Simulation summary

formula, symmetry, case, method, result
Ba2GaO6Ta, No. 123, -1.2% equibiaxial strain in (100), DFT-r2SCAN, lowest optical-branch frequency at the BZ center (negative for an imaginary mode) 50.44 cm⁻¹
wurtzite MgTe, -, "-3.6% biaxial strain in (0001), no Poisson relaxation", DFT-PBEsol, "lowest optical-branch frequency at the BZ center (negative for an imaginary mode) 25.73 cm⁻¹; orientationally averaged electronic relative permittivity εr,∞ 5.636"
Al2In4N3P3, No. 8, -, PET-OMat-S (machine-learned potential), lowest optical-branch frequency at the BZ center (negative for an imaginary mode) 60.41 cm⁻¹
Al2LaO6Y, No. 123, under uniaxial strain of -1.6% in the [001] direction, DFT-PBEsol, lowest optical-branch frequency at the BZ center (negative for an imaginary mode) -145.0 cm⁻¹
TaRu2Al, P4/mmm, -, DFT-PBE, lowest optical-branch frequency at the BZ center (negative for an imaginary mode) 133.4 cm⁻¹
Na2PrTe2F, Cmmm, -, SevenNet-0 (machine-learned potential), lowest optical-branch frequency at the BZ center (negative for an imaginary mode) -55.08 cm⁻¹
Al2CuRu, No. 123, -3% equibiaxial strain in (100), DFT-r2SCAN, lowest optical-branch frequency at the BZ center (negative for an imaginary mode) 161.5 cm⁻¹
CoRh, No. 187, -1.2% equibiaxial strain in (10-10), SevenNet-l3i5 (machine-learned potential), lowest optical-branch frequency at the BZ center (negative for an imaginary mode) 146.4 cm⁻¹
AlCa2O6Ta, No. 123, -, DFT (LDA), "lowest optical-branch frequency at the BZ center (negative for an imaginary mode) -126.1 cm⁻¹; orientationally averaged electronic relative permittivity εr,∞ 4.595"
AsTa, No. 109, -0.5% equibiaxial strain in (001), MACE-MPA-0 (machine-learned potential), lowest optical-branch frequency at the BZ center (negative for an imaginary mode) 113.8 cm⁻¹
Al3As2GaSb2, No. 156, -, SevenNet-0 (machine-learned potential), lowest optical-branch frequency at the BZ center (negative for an imaginary mode) 43.51 cm⁻¹
CuIn2LiSe4, No. 82, -2.4% equibiaxial strain in (001), DFT-PBE, lowest optical-branch frequency at the BZ center (negative for an imaginary mode) 56.81 cm⁻¹
HgMgO2, No. 156, -, DFT-PBE, lowest optical-branch frequency at the BZ center (negative for an imaginary mode) 46.38 cm⁻¹
La2Ni2Ga3Al, Amm2, -, MACE-MPA-0 (machine-learned potential), lowest optical-branch frequency at the BZ center (negative for an imaginary mode) 62.51 cm⁻¹
CdMgO3Zn, No. 156, +0.5% equibiaxial strain in (0001), DFT-PBEsol, lowest optical-branch frequency at the BZ center (negative for an imaginary mode) 32.41 cm⁻¹
tetragonal CsO2, No. 139, -3.6% equibiaxial strain in (001), DFT (LDA), lowest optical-branch frequency at the BZ center (negative for an imaginary mode) 177.2 cm⁻¹